First-principles data

At the DFT (r2SCAN) level, GaTa₃C₂ in P6₃/mmc shows a highest zone-centre line's slope with pressure of 3.62 cm⁻¹ per GPa, a highest zone-centre line's Grüneisen parameter of 1.26, a highest Raman-active line's slope with pressure of 3.63 cm⁻¹ per GPa, a least Grüneisen parameter of a zone-centre line above 50 cm⁻¹ of 1.11, a bulk modulus under hydrostatic pressure of 243 GPa and a highest vibration at Γ, without the longitudinal shift of 695 cm⁻¹.